DFT results

Task: estimate the r2SCAN result for ordered Ba0.75Ca0.25Se [Cmmm, orthorhombic].
Answer: directionally averaged hole effective mass (harmonic mean) 0.499 m₀

Task: estimate the r2SCAN result for CsZnAs [P4/nmm, tetragonal].
Answer: mass density 5.244 g/cm^3, mean nearest-neighbour (NN) spacing 2.915 Å, unit-cell edge length a 4.404 Å, c 8.923 Å and mean Zn-site bond distance (CN = 4) 2.614 Å

Q: What does LDA give for titanium orthosilicate [I-4, tetragonal] (+3% equibiaxial strain in (001))?
A: The volume is 20.5 Å³ per atom.

Q: What does r²SCAN+SOC give for VCu3 [Pm-3m, cubic]?
A: The net magnetization is 0.83 μB per atom.

Q: What does HSE12 give for AGSe [P-4m2, tetragonal] (under uniaxial strain of +2.4% in the [110] direction, other dimensions fixed)?
A: The calculated direct band gap is 1.154 eV.
Measurements on unstrained AgGaSe2 (I-42d) find a band gap of 1.8 eV.

Task: estimate the HSE06 result for PdAg [Fddd, orthorhombic].
Answer: density of states N(E) averaged over approximately EF ± 0.4 eV 0.232 states/eV per atom

Task: estimate the PBEsol result for ScCu2In3 [P6/mmm, hexagonal].
Answer: E_f 0.00 eV/atom

Task: estimate the rev-vdW-DF2 result for FeRhCoSi [F-43m, cubic] (+1% axial strain in the [001] direction).
Answer: density of states N(E) averaged over approximately EF ± 0.2 eV 1.424 states/eV per atom, mean Fermi velocity ⟨vF⟩ 1.953 10⁵ m/s, DOS spin polarization near EF -70.24 %, largest on-site spin moment 2.778 Bohr magnetons, energy difference ΔE with respect to the unstrained lattice -0.865 meV/atom and tension-positive uniaxial stress -1.843 GPa